First-principles data

According to r2SCAN, Sc3PdGa3Si2 (P-62m, hexagonal) has a scandium 3d occupation number per atom of 1.9, a mean energy of the filled scandium 3d states measured from the Fermi level of -2.40 eV, a palladium 4d occupation number per atom of 9.2, a mean energy of the filled palladium 4d states measured from the Fermi level of -4.35 eV, a gallium 4s occupation number per atom of 1.0 and a mean energy of the filled gallium 4s states measured from the Fermi level of -7.69 eV.
At the r2SCAN level, Ta2GaN (P63/mmc, hexagonal) shows a nitrogen 2p occupation number per atom of 4.1 and a mean energy of the filled nitrogen 2p states measured from the Fermi level of -6.60 eV.
At the r2SCAN level, Ca4BiO(PO4)3 (P21/m, monoclinic) shows an oxygen 2p occupation number per atom of 5.1 and an O 2p-band center vs. VBM (occupied states) of -3.11 eV.
At the r2SCAN level, Ba4PtZn3 (Pmm2, orthorhombic) shows a barium 5p occupation number per atom of 6.0, a mean energy of the filled barium 5p states measured from the Fermi level of -14.32 eV, a platinum 5d occupation number per atom of 9.5, a mean energy of the filled platinum 5d states measured from the Fermi level of -2.91 eV, a zinc 3d occupation number per atom of 10 and a mean energy of the filled zinc 3d states measured from the Fermi level of -7.33 eV.
According to r2SCAN, Sc2Fe5ZnB2 (P4/mbm) has a scandium 3d occupation number per atom of 2.0, a mean energy of the filled scandium 3d states measured from the Fermi level of -2.23 eV, an iron 3d occupation number per atom of 6.8, a mean energy of the filled iron 3d states measured from the Fermi level of -2.53 eV, a zinc 3d occupation number per atom of 9.9 and a mean energy of the filled zinc 3d states measured from the Fermi level of -7.26 eV.
According to r2SCAN+rVV10, C8H5NO5 (P21/c) has a nitrogen 2p occupation number per atom of 1.9 and a N 2p-band center vs. VBM (occupied states) of -8.06 eV.
At the r2SCAN+rVV10 level, La3CTe (Pnma, orthorhombic) shows a lanthanum 5d occupation number per atom of 2.2, a lanthanum 4f occupation number per atom of 0.2, a mean energy of the filled lanthanum 4f states measured from the Fermi level of -1.72 eV, a carbon 2p occupation number per atom of 3.1, a mean energy of the filled carbon 2p states measured from the Fermi level of -1.82 eV and a tellurium 5s occupation number per atom of 1.6.
According to r2SCAN, CaMnCoAs2 (Cm, monoclinic) has an arsenic 4p occupation number per atom of 4.4 and a mean energy of the filled arsenic 4p states measured from the Fermi level of -3.32 eV.
At the r2SCAN level, matlockite (PbClF) shows a lead 6s occupation number per atom of 1.9, a Pb 6s-band center vs. VBM (occupied states) of -5.15 eV, a lead 6p occupation number per atom of 0.8, a Pb 6p-band center vs. VBM (occupied states) of -2.92 eV, a chlorine 3p occupation number per atom of 5.5 and a Cl 3p-band center vs. VBM (occupied states) of -1.20 eV.
At the r2SCAN+U level, Sr4FeSnO8 (P4/mmm, tetragonal) shows an oxygen 2p occupation number per atom of 5.2 and a mean energy of the filled oxygen 2p states measured from the Fermi level of -2.57 eV.
According to r2SCAN, Hf3Pd12Ga (P4/mmm) has a gallium 4p occupation number per atom of 1.9 and a mean energy of the filled gallium 4p states measured from the Fermi level of -3.94 eV.
At the r2SCAN level, MgCd2(PO4)2 (P-1, triclinic) shows a cadmium 4d occupation number per atom of 10, a Cd 4d-band center vs. VBM (occupied states) of -6.01 eV, a phosphorus 3p occupation number per atom of 1.0, a P 3p-band center vs. VBM (occupied states) of -4.82 eV, an oxygen 2p occupation number per atom of 5.2 and an O 2p-band center vs. VBM (occupied states) of -2.65 eV.